rearranged form of amorphous HfO2 with F, then modified (O replaced by 2 F: 1.7 per nm²), recoil ejection of HfF from the surface, kick along the outward normal to the group HfF as a whole, which has 1 Hf-O and 6 Hf-F bonds to the surface and whose Hf lies 1.76 Å below the highest atom, 1.19 nm² cell at 0 K by r2SCAN (remark: a learned potential made the glass) => r(Hf–O) of the bond to the substrate prior to the kick 2.74 Å, mean d_Hf-F to the surface prior to the kick 2.13 Å, d(Hf-F) within the group, prior to the kick 1.86 Å, net Bader (AIM) charge on the group in the pre-recoil state 2.16 e, atoms-in-molecules (AIM) charge on the kicked Hf before the impulse 2.79 e, pre-recoil average Bader net charge of the fluorine atoms bonded to it -0.74 e